DFT results

monoclinic HfO₂ in P2₁/c, #14, Ca–N complex (Ca_Hf–N_O), charge 0, spin 1/2, on the O site with 3 Hf at a mean 2.08 Å, about C1 symmetry, nucleus: O with 1 N at 1.37 Å, 2 Hf at 2.15 to 2.16 Å and 1 Ca at 2.37 Å, 1.37 Å from the atom with the most spin
functional: HSE06
p-orbital spin population in the atom's PAW sphere: 0.137 electrons

monoclinic Ga₂O₃, Zn–vacancy complex (Zn_Ga–Va_O), charge 0, spin 1/2, on the O site with 3 Ga at a mean 1.91 Å and the Ga site with 6 O at a mean 2.00 Å, about C1 symmetry, nucleus: O with 4 Ga at 1.88 to 2.07 Å, 1.88 Å from the atom with the most spin
functional: HSE06
remark: this charge is never the stable one
p-orbital spin population in the atom's PAW sphere: 0.031 electrons

theta-Al2O3 in C2/m, interstitial H next to interstitial H, charge -1, spin 1/2, about C1 symmetry, nucleus: O with 3 Al at 1.76 to 1.83 Å, 2.53 Å from the atom with the most spin
functional: HSE06
remark: this charge is never the stable one
p-orbital spin population in the atom's PAW sphere: 0.029 electrons

monoclinic ZrO₂ in P2₁/c, #14, Al–H complex (Al_Zr–Hᵢ), charge +1, spin 1/2, about C1 symmetry, nucleus: O with 3 Zr at 2.05 to 2.17 Å, 2.67 Å from the atom with the most spin
functional: HSE06
remark: a lower, rearranged state exists
p-orbital spin population in the atom's PAW sphere: 0.054 electrons